First-principles data

Task: estimate the r2SCAN+rVV10 result for Cu3TaTe3S (R3m).
Answer: total magnetic moment per atom 0.00 μ_B/atom

Q: What does r2SCAN+rVV10 give for SnSb4Se5S2 (P-3m1)?
A: The total magnetic moment per atom is 0.00 μ_B/atom.

Task: estimate the DFT-HSE06 result for Ti$_4$Li$_2$O$_9$ (C2/m, No. 12).
Answer: total magnetic moment per atom 0.00 μ_B/atom

Task: estimate the r2SCAN+U result for Tb3CuO6 (P-1) (remark: 4f moments left out).
Answer: total magnetic moment per atom 0.00 μ_B/atom

Task: estimate the DFT-r2SCAN result for NbCu$_2$AgSe$_4$ (P$\bar{4}$2m, No. 111).
Answer: total magnetic moment per atom 0.00 μ_B/atom

Task: estimate the DFT-r2SCAN result for La5Pb3C (P63/mcm) (remark: the magnetic order is undecided).
Answer: total magnetic moment per atom 0.13 μ_B/atom

Task: estimate the revTPSS result for β-GaNi.
Answer: total magnetic moment per atom 0.00 μ_B/atom

Task: estimate the DFT-r2SCAN result for Ti$_2$ThO$_6$ (C2/c, No. 15).
Answer: total magnetic moment per atom 0.00 μ_B/atom

Task: estimate the HSE06+D3 result for CaBi2O4 (C2/m).
Answer: total magnetic moment per atom 0.00 μ_B/atom

Q: What does HSE06+D3 give for SbSiTe3 (R-3)?
A: The total magnetic moment per atom is 0.00 μ_B/atom.

Q: What does r2SCAN+rVV10 give for Bi$_4$Se$_3$S$_3$ (Pmc2$_1$, No. 26)?
A: The total magnetic moment per atom is 0.00 μ_B/atom.

Q: What does r2SCAN+rVV10 give for Ag$_2$GeTe$_2$S (Cmc2$_1$, No. 36)?
A: The total magnetic moment per atom is 0.00 μ_B/atom.

Q: What does DFT-HSE06 give for inverse spinel SnCd$_2$O$_4$ (Imma, No. 74)?
A: The total magnetic moment per atom is 0.00 μ_B/atom.

Q: What does DFT-r2SCAN give for CuCoHf$_2$Ge$_2$ (P3m1, No. 156)?
A: The total magnetic moment per atom is 0.00 μ_B/atom.

Task: estimate the DFT-r2SCAN result for Sc$_2$MgO$_4$ (Fd$\bar{3}$m, No. 227).
Answer: total magnetic moment per atom 0.00 μ_B/atom

Q: What does r2SCANh give for GaLuO$_3$ (P6$_3$cm, No. 185)?
A: The total magnetic moment per atom is 0.00 μ_B/atom.

Task: estimate the r2SCAN+rVV10 result for CdCu$_2$PbTe$_3$S (Cm, No. 8).
Answer: total magnetic moment per atom 0.00 μ_B/atom

Task: estimate the r2SCAN+rVV10 result for LiZr3Te6 (P-31m).
Answer: total magnetic moment per atom 0.00 μ_B/atom

Q: What does DFT-r2SCAN give for Y$_3$P$_2$Se (C2/m, No. 12)?
A: The total magnetic moment per atom is 0.00 μ_B/atom.

Q: What does DFT-r2SCAN give for Zr4WN4 (I4/m)?
A: The total magnetic moment per atom is 0.00 μ_B/atom.

Q: What does r2SCAN+rVV10 give for Tb5SnTe5 (C2/m) (remark: 4f moments left out)?
A: The total magnetic moment per atom is 0.00 μ_B/atom.

Q: What does revTPSS give for Pd5CuIn2 (Pbam)?
A: The total magnetic moment per atom is 0.00 μ_B/atom.

Task: estimate the DFT-r2SCAN result for PtLa$_2$Ge (Amm2, No. 38).
Answer: total magnetic moment per atom 0.00 μ_B/atom

Q: What does DFT-r2SCAN give for Y4MnS7 (Cm)?
A: The total magnetic moment per atom is 0.00 μ_B/atom.